Computed values

## MnCr$_{2}$WO$_{8}$ [Cmmm, No. 65], neutral O monovacancy (next to 1 Cr, 1 Mn and 1 W), cell size N$_{atoms}$ = 24
r²SCAN results
remark: not the ground state
mean outward relaxation of the nearest neighbours around the defect: 0.231 angstrom
max. displacement of host atoms: 0.352 angstrom